Calculated properties

r²SCAN run on rhombohedral CrRu2Rh2 (space group #166) finished: D_calc = 11.24 g/cm³, decomposition energy (negative if stable) = 60 meV atom⁻¹, E_coh = 5.42 eV per atom, electronic DOS g(EF) = 0.96 per eV per atom
r2SCAN+U run on orthorhombic MnTiO2(OH)2 (space group #43) finished: D_calc = 3.88 g/cm³, decomposition energy (negative if stable) = 46 meV atom⁻¹
r²SCAN run on tetragonal Zr2CrAg (space group #99) finished: D_calc = 7.46 g/cm³, decomposition energy (negative if stable) = 125 meV atom⁻¹, E_coh = 4.38 eV per atom, electronic DOS g(EF) = 0.74 per eV per atom
r2SCAN+U run on Cu3CdMnAsO6 (space group C2) finished: D_calc = 5.85 g/cm³, decomposition energy (negative if stable) = 49 meV atom⁻¹
r²SCAN run on orthorhombic Mg3O2 (space group #71) finished: D_calc = 2.99 g/cm³, decomposition energy (negative if stable) = 254 meV atom⁻¹, E_coh = 4.29 eV per atom
r²SCAN run on triclinic BaRh2SiS6 (space group #2) finished: D_calc = 4.19 g/cm³, decomposition energy (negative if stable) = 53 meV atom⁻¹, E_coh = 4.58 eV per atom
r²SCAN run on CuHfVO5 (space group Cmc21) finished: D_calc = 6.42 g/cm³, decomposition energy (negative if stable) = 126 meV atom⁻¹, E_coh = 6.15 eV per atom
r²SCAN run on monoclinic AlHfVO6 (space group #5) finished: D_calc = 5.70 g/cm³, decomposition energy (negative if stable) = 49 meV atom⁻¹, E_coh = 6.64 eV per atom
r²SCAN run on InMo3O3 (space group C2/m) finished: D_calc = 7.35 g/cm³, E_coh = 5.26 eV per atom, electronic DOS g(EF) = 0.273 per eV per atom
r²SCAN run on monoclinic AlPO4 (space group #14) finished: D_calc = 3.23 g/cm³, decomposition energy (negative if stable) = 42 meV atom⁻¹, E_coh = 5.87 eV per atom; vs measured: AlPO4 (phase not stated): density 2.618 g/cm³ (single crystal)
r²SCAN run on ZnNbF6 (space group P21/c) finished: D_calc = 4.95 g/cm³, decomposition energy (negative if stable) = 23 meV atom⁻¹, E_coh = 4.64 eV per atom
r2SCAN+rVV10 run on triclinic Ta2CO7 (space group #2) finished: D_calc = 6.47 g/cm³, decomposition energy (negative if stable) = 31 meV atom⁻¹, E_coh = 7.01 eV per atom
r²SCAN run on tetragonal ScAsO4 (space group #109) finished: D_calc = 4.79 g/cm³, decomposition energy (negative if stable) = 182 meV atom⁻¹, E_coh = 5.33 eV per atom
r²SCAN run on triclinic K2Nb3SbO11 (space group #2) finished: D_calc = 5.12 g/cm³, E_coh = 5.76 eV per atom
r²SCAN run on beta-Ca(BH4)2 (space group #84) finished: D_calc = 1.19 g/cm³, decomposition energy (negative if stable) = 9 meV atom⁻¹, E_coh = 3.40 eV per atom; vs measured: Ca(BH4)2 (phase not stated): density 1.069 g/cm³
r²SCAN run on orthorhombic CrIrSi2 (space group #31) finished: D_calc = 9.06 g/cm³, decomposition energy (negative if stable) = 109 meV atom⁻¹, E_coh = 5.42 eV per atom